{"compound": "single Cu adatom on Cu(100) with 25% of the surface-layer atoms replaced by Ru", "method": "transition-state theory on PBEsol", "remark": "not checked against measurements; the added element's arrangement is assumed", "rate constant k_hop(25 °C) per path, easiest direction [s⁻¹]": 97, "rate constant k_hop(100 °C) per path, easiest direction [s⁻¹]": 13000, "rate constant k_hop(250 °C) per path, easiest direction [s⁻¹]": 3.4e+06, "rate constant k_hop(400 °C) per path, easiest direction [s⁻¹]": 7.4e+07}
{"compound": "single Ru adatom on W(110) with Ag in a quarter of its top layer", "method": "transition-state theory on PBEsol with r2SCAN+rVV10's prefactor", "remark": "not checked against measurements; the added element's arrangement is assumed", "rate constant k_hop(25 °C) per path, easiest direction [s⁻¹]": 5.8e-24, "rate constant k_hop(100 °C) per path, easiest direction [s⁻¹]": 9.3e-17, "rate constant k_hop(250 °C) per path, easiest direction [s⁻¹]": 1.5e-08, "rate constant k_hop(400 °C) per path, easiest direction [s⁻¹]": 0.00055}
{"compound": "a single Al adatom on one layer of pseudomorphic Al on Ru(0001)", "method": "transition-state theory on r2SCAN+rVV10", "remark": "not checked against measurements; the added element's arrangement is assumed", "rate constant k_hop(25 °C) per path, easiest direction [s⁻¹]": 9.2e+08, "rate constant k_hop(100 °C) per path, easiest direction [s⁻¹]": 5.5e+09, "rate constant k_hop(250 °C) per path, easiest direction [s⁻¹]": 4.2e+10, "rate constant k_hop(400 °C) per path, easiest direction [s⁻¹]": 1.3e+11}
{"compound": "a single Ru adatom on Mo(110) with Si in a quarter of its top layer", "method": "transition-state theory on r2SCAN+rVV10", "remark": "not checked against measurements; the added element's arrangement is assumed", "rate constant k_hop(25 °C) per path, easiest direction [s⁻¹]": 0.00013, "rate constant k_hop(100 °C) per path, easiest direction [s⁻¹]": 0.26, "rate constant k_hop(250 °C) per path, easiest direction [s⁻¹]": 1500, "rate constant k_hop(400 °C) per path, easiest direction [s⁻¹]": 180000}